First-principles data

A B–C defect pair (B<sub>N</sub>–C<sub>N</sub>) in h-BN (at the measured lattice, charge 0, spin 1/2, about C1 symmetry, nucleus: B with 2 N at 1.43 to 1.45 Å and 1 C at 1.54 Å, 2.56 Å from the atom with the most spin) was studied in PBEsol on HSE06 geometries, where its isotropic ¹¹B hyperfine coupling constant equals 12.7 MHz, its axial part b of the boron-11 hyperfine tensor (where A∥ = a + 2b) equals 2.18 MHz, its nuclear quadrupole coupling constant of ¹¹B equals 3.68 MHz and its spin density integrated over the atom's Voronoi cell equals 0.029 electrons.